Calculations on Li$_2$MnTeO$_6$ (space group P$\bar{3}$1c) with r2SCAN+U yield a calculated least direct gap of 3.25 eV.
With r2SCAN+rVV10, we obtain for cubic HeAlF₃ (space group Fd3̄m, No. 227) a net magnetic moment of 0.00 μB/atom.
With r²SCAN, we obtain for YbGe2 (space group P6/mmm) a volume of 21.5 Å³/atom.
Calculations on Ag$_2$SnSe$_3$ (space group Cmc2$_1$) with r2SCAN+rVV10 yield a bulk modulus of 49 GPa.
With r²SCAN, we obtain for PaAl8 (space group I4/mmm) a shear modulus of 35 GPa and a Young's modulus of 93 GPa.
With r²SCAN, we obtain for Na$_3$LuF$_6$ (space group R$\bar{3}$) a formation energy of -3.50 eV/atom.
With r²SCAN, we obtain for MnInZrF9 (space group P3m1) a net magnetic moment of 0.00 μB/atom.
Calculations on Sm$_3$O$_4$Br (space group Cmcm) with PBE yield a volume of 19.1 Å³/atom.
With PBE, we obtain for CsCoF$_4$ (space group P4/mmm) a formation energy of -2.18 eV/atom.
Calculations on Li$_2$MgS$_2$ (space group R3m) with r2SCANh yield a calculated least direct gap of 4.82 eV, a density of 1.80 g/cm³ and an energy above competing phases of 37 meV/atom.
With r2SCAN+rVV10, we obtain for MgIn2F4 (space group I4/mmm) a net magnetic moment of 0.00 μB/atom.
With r2SCAN+rVV10, we obtain for V$_2$NiBeC$_2$ (space group P$\bar{4}$m2) a net magnetic moment of 0.00 μB/atom.